## AgAlS₂ (C2, No. 5)
PET-OMAD-S (machine-learned potential) results
formation energy: -0.7 eV per atom

## ZrAuZn (I4mm, No. 107)
HSE06 hybrid DFT results
remark: doubtful: it includes the strain energy of another functional's geometry
formation energy: -0.4 eV per atom

## Ba3Zr2PbO9 (P-3m1)
GGA-PBEsol results
elastic constant C33: 249.6 GPa
elastic constant C44: 90.73 GPa
Poisson's ratio (Hill average): 0.262
longitudinal speed of sound in a polycrystal: 6.099 km/s
transverse speed of sound in a polycrystal: 3.464 km/s
elastic Debye temperature: 465.9 K

## Lu₂OSeF₂ (R3̄m, No. 166), +2% biaxial strain parallel to (112̄0)
HSE06 hybrid DFT results
calculated smallest direct gap: 3.545 eV

## wurtzite CdS, +4.5% biaxial strain in (0001), no Poisson relaxation
r2SCAN meta-GGA results
mean distance to the nearest neighbour: 2.610 Å
shortest distance from Cd to its first shell of neighbours: 2.610 Å
longest distance from Cd to its first shell of neighbours: 2.632 Å

## Mg2Zn3STe4 (R3m)
r2SCAN+rVV10 results
formation energy: -0.7 eV per atom

## β-Ga₂O₃, uniaxial [100] strain of -0.8%
GGA-PBEsol results
remark: without LO-TO splitting
highest zone-center phonon: 733 cm⁻¹
expt.: unstrained Ga2O3 (β, C2/m): highest zone-centre phonon 766.7 cm⁻¹ (298 K, Ag(10), highest Raman-active mode)

## Ba2GaAl (R3m), +4.5% biaxial strain in the (0001) plane
PET-OMat-S (machine-learned potential) results
remark: without LO-TO splitting
highest zone-center phonon: 220 cm⁻¹

## LaGeN₂F (Cmcm, No. 63), uniaxial [100] strain of -0.8%
GW (G0W0@r2SCAN) results
calculated band gap: 2.9 eV

## InAl3P3Sb (Pmm2), +3% biaxial strain in the (001) plane
r2SCAN+rVV10 results
volume: 24 Å³ per atom

## CaYNi₂As₂ (P3̄m1, No. 164)
r2SCAN meta-GGA results
lattice constant a: 4.009 Å
lattice constant c: 8.065 Å
density: 5.861 g/cm³
mean distance to the nearest neighbour: 2.560 Å

## V5RhZn2 (P-4m2)
MACE-MPA-0 (machine-learned potential) results
shear modulus (Hill average): 55.12 GPa
Young's modulus (Hill average): 146.8 GPa
elastic constant C11: 238.2 GPa
elastic constant C12: 75.58 GPa
elastic constant C13: 105.3 GPa
elastic constant C33: 265.2 GPa